| Compound | Space group | Method | RI (long-wavelength limit) | High-frequency dielectric constant ε<sub>∞</sub> | Index of refraction at 589 nm | Long-wavelength refractive-index anisotropy | Refractive-index anisotropy at 589 nm | V<sub>d</sub> |
|---|---|---|---|---|---|---|---|---|
| trigonal calcium indium plutonium chloride (CaInPuCl<sub>6</sub>) | P-31c | r2SCAN+rVV10 shifted to the HSE06 gap | 1.73 | 3.00 | 1.76 | 0.026 | 0.028 | 34 |
| trigonal potassium lanthanum magnesium bromide (KLaMgBr<sub>6</sub>) | P-31c | r2SCAN+rVV10 shifted to the HSE06 gap | 1.75 | 3.05 | 1.78 | 0.032 | 0.036 | 34 |